Computed values

| Formula | Space group | System | Theory | Remark | Result |
|---|---|---|---|---|---|
| monoclinic ZrO2 | - | complex of Sr replacing Zr and La replacing Zr | HSE06 hybrid DFT | the host may rearrange around La_Zr–Sr_Zr(0); shallow levels aren't counted | highest stable charge 0 e |
| Zn0.375Mg0.625Se | P6_3mc, No. 186 | configurationally random alloy | r²SCAN+rVV10 | - | mean nearest neighbour distances (Mg–Se) 2.56 Å; mean nearest neighbour distances (Zn–Se) 2.46 Å |
| La4HfN5 | I4 | (130) surface, ending in N over La4HfN3 | r2SCAN meta-GGA | - | tensile surface stress averaged over directions 1.6 N/m |
| orthorhombic Y3SiTe2 | Immm, No. 71 | (011) surface, Y-terminated, with Si beneath | r²SCAN+rVV10 | - | work function 2.82 eV |
| tetragonal Y2Sc2O | P4/mmm, No. 123 | (001) surface, terminated by 2 Sc, with Y2O beneath and, on the other side, Y2O-terminated, with 2 Sc beneath | r2SCAN meta-GGA | - | mean surface energy 1.18 J/m²; mean tensile surface stress averaged over directions 1.8 N/m |
| tetragonal Sr2SiO3Cl2 | I4/m, No. 87 | (101) surface, terminated by half a plane of Cl, with Sr, OCl, Sr, Cl, O, half a plane of Cl and SrSi beneath | r2SCAN meta-GGA | - | filled surface states above valence top 0.78 eV; empty surface states below conduction bottom 0.15 eV; tensile surface stress averaged over directions 0.6 N/m |
| A-type La2O3 | - | complex of an interstitial H atom and an O vacancy | HSE06 hybrid DFT | the atom fills the vacancy | transition level above valence band (+3/+1) 2.33 eV; transition level below conduction band (+3/+1) 2.97 eV; transition level above valence band (+1/-2) 4.82 eV; transition level below conduction band (+1/-2) 0.49 eV |
| InP0.889Sb0.111 | F-43m | random alloy | r²SCAN+rVV10 | - | energy of formation -0.32 eV per atom |